First-principles data

r2SCAN predicts that Ni3B2 (P4/mbm) (at 6 GPa) has a unit-cell parameter a of 5.331 Å, a cell length c of 2.863 Å, a crystallographic density D$_x$ of 8.069 g cm⁻³ and an average nearest-neighbor distance of 2.008 Å. Measurements on Ni3B2 (phase not stated) at ambient pressure find a density of 7.5 g/cm³ (pycnometric).